Ge (Fd-3m), slip by 1/2[1-10] on (111), in the shuffle set, with 10×10²⁰ free electrons per cm³ | LDA on r2SCAN geometries (remark: not checked against measurements) | unstable stacking energy, atoms relaxed laterally as well as along the fault normal 892 mJ/m²